Q: What does r2SCAN ΔSCF give for the Te-S pair (Te_Si–S_Si) in diamond cubic silicon (charge +2, atom: S with 3 Si at 2.28 to 2.29 Å, part of the defect) (remark: such values missed their lab check, which had only other elements; one k-point can split like atoms by about 0.3 eV)?
A: The initial-state part of the S 2p shift (relative to S on Si's site at charge 0) is 0.06 eV.